Simulation summary

According to r2SCAN+rVV10, InOI (Pmmn) (orbitals: I In O) has a monolayer CBM O(p) fraction of 1 %.